HSE06 predicts that Ba2AgCu2 (R-3m) (remark: doubtful) has a density of states within about 0.2 eV of the Fermi level of 0.550 states/eV per atom.
PBEsol+SOC predicts that MnSi4 (Im-3m) has a density of states within about 0.2 eV of the Fermi level of 0.707 states/eV per atom, a largest spin moment on one atom of 0.878 μB and a largest orbital moment on one atom, in size of 0.012 μB.